First-principles data

r2SCAN on r2SCAN+rVV10 geometries gives a free-standing (101) slab of tetragonal (P42/nmc) ZrO2 with 6 cation layers (indexed on a 3.6 × 3.6 × 5.2 Å cell, with 2 H2O taken up on each face, doped with 1 Si for Zr per 45 Å² cell, dopants in the outermost cation layer) (remark: not checked against measurements) a Si solution energy E_sol (α-cristobalite as source, monoclinic ZrO2 as by-product) of 0.507 eV per Si.

r2SCAN+rVV10 gives a free-standing (101) film of 6 cation layers cut from tetragonal (P42/nmc) Hf0.5Zr0.5O2 (indexed on a 3.6 × 3.6 × 5.2 Å cell, Hf and Zr in alternate planes, with 2 H2O taken up on each face, doped with 1 Si for Hf per 45 Å² cell, dopants in the middle layers) (remark: not checked against measurements) a Si solution energy E_sol (α-cristobalite as source, monoclinic HfO2 as by-product) of 0.850 eV per Si.